intermetallic ZnFeIr2 in Fm-3m
functional: PET-OMat-S (machine-learned potential)
remark: without LO-TO splitting
maximum zone-center phonon frequency (no LO-TO splitting): 216 1/cm